formula, symmetry, system, functional, density of states within about 0.4 eV of the Fermi level [states/eV per atom]
PtPd₃Au₂, "P4/mmm, #123", "neutral Pt_Au defect, 24-atom simulation cell", r2SCAN-L, 1.173